Computed values

| crystal | space group | method | calculated electronic band gap [eV] |
|---|---|---|---|
| Al<sub>3</sub>In<sub>2</sub>N<sub>5</sub> | R3m, rhombohedral | r2SCAN+D3(BJ) | 1.40 |